Computed values

Task: estimate the RPBE//rev-vdW-DF2 result for RhCl(CO)2* + AlH2* -> Rh(CO)2* + AlH2Cl* on Al/Rh-terminated RhAl (110) (remark: the saddle is only one stage's, and another may be higher; DFT didn't follow the whole path; the saddle is mainly another motion than the bond's breaking).
Answer: activation energy Ea (reference: reactants adsorbed separately) 0.14 eV

Task: estimate the optB88-vdW//rev-vdW-DF2 result for the reaction Ru(Me-amd)2* + O* → Ru(Me-amd)* + CH3NC(CH3)(O)NCH3* on Ru(0001) (Me-amd: N,N'-dimethylacetamidinate) (remark: the same calculation in rev-vdW-DF2 missed its lab check; the saddle is only one stage's, and another may be higher; the barrier may be too low, as DFT didn't follow the whole path; DFT didn't follow the whole path).
Answer: activation energy Ea (reference: reactants adsorbed separately) 2.24 eV